Simulation summary

| Crystal | Space group | System | Theory | Remark | Result |
|---|---|---|---|---|---|
| the first transition state in the aqueous cleavage of the Si-O bond of Si(CH3)(OH)2-OSiH3 (a cluster model of a low-k organosilicate) by OH⁻ | - | 4 further explicit waters, etchant at 1 mol/L, associative path; at this point: Si-O forms | B3LYP-D4/C-PCM | - | silicon–oxygen separation along the bond to the leaving group 1.694 Å; magnitude of the unstable-mode frequency 178 cm-1; incipient Si–O bond length 2.339 Å; forming bond–leaving group bond angle 172 ° |
| ruthenium monoaluminide (RuAl) | Pm3̄m, No. 221 | rearranged defect that replaces one Al with O | r²SCAN + defect scattering theory | not checked against measurements; it's magnetic in only some functionals | dilute-limit defect resistivity per at.% 15.1 μΩ cm per at.% |
| fluorinated hexagonal wurtzite (P6_3mc) ZnO(101̄0) with 11.9 F/nm² | - | ligand transfer F* + BI3 → I* + BFI2, which hands I to a top Zn atom (originally bonded to 4 F and 1 O), 1.34 nm² surface cell | r²SCAN+rVV10 | the surface is metastable, as it has a lower form | ZPE correction to the activation energy from the adsorbed state -0.01 eV; zero-point energy correction to the transition-state energy, relative to the separated reactants 0.02 eV; zero-point energy correction to the pre-reaction adsorption energy 0.03 eV |
| Ni(cyclo[C(CHCH3)CHCHCHCH]) adsorbed on Ni/Si-terminated NiSi(010) (axes b < a < c) | - | - | optB88-vdW//rev-vdW-DF2 | the same calculation in rev-vdW-DF2 missed its lab check; a bond is so stretched that an adsorbate may be little more than its pieces | formation energy relative to Ni(s), CH₄(g) and H₂(g) 5.17 eV |
| H/Ge(100)-(2×1) with H-Ge-Ge-H dimers | - | etch step (*Ge)2GeBr2 + HBr(g) → (*Ge)GeBr3 + *GeH (HBr breaking the Ge-Ge back bond; once the site has reacted with 1 HBr), 1.28 nm² surface cell | rev-vdW-DF2//r²SCAN+rVV10 | not checked against measurements | pre-reaction adsorption energy (negative = favorable) -0.24 eV; relative energy of the product (separated reactants = 0) -0.28 eV |
| beta-gallium sesquioxide | C2/m, No. 12 | complex formed by a fluorine dopant on an oxygen site and a lithium dopant on a gallium site (F_O–Li_Ga), charge +1, spin 1, on the Ga site with 4 O at a mean 1.84 Å and the O site with 3 Ga at a mean 1.91 Å, about Cs symmetry, nucleus: F with 1 Li at 1.88 Å and 2 Ga at 2.04 Å, part of the defect, 3.02 Å from the atom with the most spin | HSE06 | in a test radical the isotropic part was over 25% off the all-electron value | Fermi contact hyperfine constant for ¹⁹F -0.68 MHz; anisotropic ¹⁹F hyperfine constant b (A∥ = a + 2b) 3.48 MHz |
| amorphous 3:2:1 indium-gallium-zinc oxide | - | In atom (bonded to 5 O and 1 H; to 6 O without the defect; 2.01 Å from the defect) at an O vacancy holding one H (charge -1; as H on metal; the missing O was bonded to 3 In; nearest metals In at 1.9 Å, In at 2.0 Å, In at 2.4 Å, In at 3.0 Å and Ga at 3.5 Å) | r2SCAN | not checked against measurements; a learned potential made the glass; metals trap two of the electrons, and in HSE06 such forms are almost never as stable as charge +1; without the cell's charged background, about 0.2 eV higher per unit of positive charge; with the core hole its sign may differ | In 1s binding energy shift without final-state effects, relative to the In average in the defect-free film -0.29 eV; initial-state ΔBE(In 1s) vs. the same atom without the defect 0.17 eV |
| a free-standing (111) film of 6 cation layers cut from polar orthorhombic (Pca21) Hf0.5Zr0.5O2 | - | polar axis c, Hf and Zr in alternate planes, 1×2 cell, with 2 × (OH⁻ added on the positive face and H⁺ added on the negative face), doped with 2 La for Hf and 1 O vacancy per 91 Å² cell, dopants in the middle layers | LDA on r²SCAN+rVV10 geometries | not checked against measurements | solution energy (hexagonal La₂O₃ consumed, monoclinic HfO₂ formed) 0.634 eV per La |
| Ir(100) slab with a C₂H₄ adsorbate layer | - | surface cell area 1.19 nm² | rev-vdW-DF2 | - | average E_ads at 0.8 adsorbates/nm², negative for exothermic adsorption -1.68 eV; average E_ads at 1.7 adsorbates/nm², negative for exothermic adsorption -1.67 eV; average E_ads at 2.5 adsorbates/nm², negative for exothermic adsorption -1.66 eV; average E_ads at 3.4 adsorbates/nm², negative for exothermic adsorption -1.65 eV; average E_ads at 4.2 adsorbates/nm², negative for exothermic adsorption -1.64 eV; average E_ads at 5.0 adsorbates/nm², negative for exothermic adsorption -1.55 eV |
| beta-trisilicon tetranitride | - | complex formed by an oxygen dopant on a nitrogen site and a nitrogen vacancy (O_N–V_N), N sites with 3 Si ligands, mean bond length 1.73 Å, and 3 Si ligands, mean bond length 1.74 Å, net spin moment 1 μB when the charge is +1 and 0 μB when it is 0 | HSE06 | one charge is never the lowest (negative U); from an extrapolated curve; such barriers missed their lab check, and real ones can be far lower | classical electron capture barrier at charge +1 from the configuration coordinate diagram 2.07 eV |
| Y₂Si₂O₇ (amorphous) | - | reaction Si-O + NH3 → Si-NH2 + H-O of one molecule with one Si-O bond, at one 1.65 Å bond picked for a low product, with the attacked Si bonded to 4 O, and the leaving O to 1 Si and 2 Y at angles of 92° and 122° to the bond, at the transition state | r²SCAN+rVV10 | a learned potential made the glass; other bonds change too | atoms-in-molecules (AIM) charge on the Si undergoing attack 3.19 e; partial charge (Bader) on the leaving O -1.41 e; q_Bader(N of the molecule) -1.62 e; partial charge (Bader) on the transferred H 0.53 e |
| reaction CHC(O)CHCO* + O* → CC(O)CHCO* + OH* on the Rh(100) surface | - | - | rev-vdW-DF2 | this method missed its lab check | transition-state energy relative to the separately adsorbed reactants 0.97 eV |
| OH-terminated m-ZrO₂(1̄11) (4.5 bridging OH nm⁻²) | - | C atom (bonded to 3 H and C) of intact adsorbed Pt(MeCp)Me3, surface coverage 0.75 nm⁻² | PBEsol ΔSCF on r²SCAN+rVV10 geometries | its lab check passed, but had no case like this | binding energy Eb of the carbon 1s level with respect to the vacuum level of the surface without adsorbates (calibrated to one measured line) 289.89 eV |
| In-Ga-O in the amorphous phase (In:Ga at. ratio 3:1) | - | Ga atom (bonded to 5 O at 1.95 to 2.04 Å), undefected host, quenched structure no. 5 | LAK on r²SCAN geometries | such values missed their lab check; a learned potential made the glass | gallium-71 quadrupolar coupling C_Q 15.8 MHz |
| InGaZnO₄ (amorphous, low density, 5.53 g/cm³) | - | O atom (bonded to 2 In and 1 Ga; 3.94 Å from the defect) at an O vacancy (charge 0; the missing O was bonded to 2 In and 2 Ga; nearest metals Ga at 1.8 Å, In at 1.9 Å, Ga at 2.4 Å, In at 2.6 Å and Ga at 3.4 Å) | HSE06 on r²SCAN geometries | such values missed their lab check; a learned potential made the glass | ¹⁷O quadrupolar coupling constant C_Q 5.41 MHz |
| nickel disilicide (NiSi₂) | Fm3̄m, No. 225 | Al randomly substituted for Si, 18% of Si sites, equivalent to 12.1 per 100 total lattice sites, no thermal vibrations, isotropic average | LDA + Kubo-Greenwood on PBEsol geometries | over 15% unsure, as the sampled cells differ; the extrapolation to zero broadening is over 20% unsure; functionals differ widely on it | residual resistivity ρ0 11.4 μΩ·cm; ρ_res/c (c = defect concentration) 0.94 μΩ cm per % of sites |